Simulation summary

At the HSE06 level, a two-dimensional (2D) nanosheet of TaMn2S6 (remark: doubtful: this k-mesh is coarse for a metal) shows a work function φ of 5.09 eV.

At the GGA-PBEsol level, a two-dimensional (2D) nanosheet of Hf4ZrS8Te2 shows a work function φ of 5.08 eV.

At the LDA level, LaNiSiN(100) surface (P4/nmm) (7.6 Å film) shows a work function φ of 3.13 eV.

According to GGA-PBEsol, Sr2PdGe2(010) surface (C2/m) (6.6 Å film) has a work function φ of 3.36 eV.

According to HSE06, Nb2Ru(10-10) surface (P-3m1) (15.6 Å film) has a work function φ of 3.79 eV.

At the HSE06 level, the (10-11) surface of Ag4In (R-3m) (5.1 Å film) shows a work function φ of 4.09 eV.

According to GGA-PBEsol, the (100) surface of Cu5Al2Si (I4/mmm) (9.4 Å film) has a work function φ of 4.59 eV.

According to HSE06, the (11-20) surface of Ti3VCN3 (R3m) (4.4 Å film) has a work function φ of 3.39 eV.